Q: What does PBEsol on r2SCAN+rVV10 geometries give for a free-standing (112) film of 6 cation layers cut from anatase (I41/amd) TiO2 (at +2% biaxial strain, bare) (remark: not checked against measurements; these methods wrongly put other TiO2 phases below rutile)?
A: The energy relative to the bulk rutile (P42/mnm) phase without strain is 213.2 meV per cation and the energy of the equally strained crystal that it was cut from relative to the bulk rutile (P42/mnm) phase without strain is -44.2 meV per cation.